Crystal	Space group	System	Functional	Remark	Result
FeCoSb4	P2/m	(110) surface, 8.4 Å film	DFT-PBEsol	doubtful	vacuum work function 4.6 eV
vanadium dioxide	-	(110) thin film, approx. thickness 13 Å, Se instead of the outermost O	DFT-r2SCAN	-	vacuum work function 5.6 eV
HfZrPdS$_{6}$	P1, triclinic	-	DFT-PBEsol	doubtful	electron effective mass m* 0.37 m_0
Zr3N	R-3c	(10-10) surface, 8.1 Å film	DFT-PBEsol	-	theoretical energy gap 0.0 eV
manganese disilicide	I4/mmm, tetragonal	-	DFT-PBEsol	-	volume 12 Å^3/atom
SbSeCl	R$\bar{3}$m, rhombohedral	free-standing 2D crystal, 2L	HSE06+D3	-	theoretical energy gap 1.8 eV
HfTaS2Se2	P3m1	neutral Se-on-S antisite (next to 3 Ta), 24-atom cell	r2SCAN+D3(BJ)	-	mean outward displacement of first-shell atoms from the defect site 0.042 angstrom; maximum displacement of a host atom from its unrelaxed position 0.046 angstrom
ordered In$_{0.8}$Al$_{0.2}$P$_{0.4}$Sb$_{0.6}$	C2, monoclinic	(100) surface, film 19.5 angstroms in thickness	DFT-r2SCAN	-	ionization potential 4.5 eV
Ti$_{2}$Ru	Cmcm, orthorhombic	(001) surface, film 11.0 angstroms in thickness	DFT-r2SCAN	-	average nearest-neighbor distance 2.575 angstrom; vertical distance between the film's topmost and bottommost nuclei 9.036 angstrom; shortest nearest-neighbor distance 2.511 angstrom
SrLa2SnO6	R-3	-	PBE0	-	theoretical largest spacing between adjacent energy levels near the Fermi level 6.074 eV; theoretical HOMO-LUMO energy gap ΔE$_{HL}$ 6.074 eV
antifluorite Mg2Ge	Fm-3m	(111) surface, 11.0 Å film	HSE06@PBE	-	electron affinity (EA) 2.6 eV
FrBe2BO3F2	R32	S substituting for O, 1 in 12	r2SCAN+D3(BJ)-ATM	-	theoretical largest spacing between adjacent energy levels near the Fermi level 4.834 eV; theoretical HOMO-LUMO energy gap ΔE$_{HL}$ 4.834 eV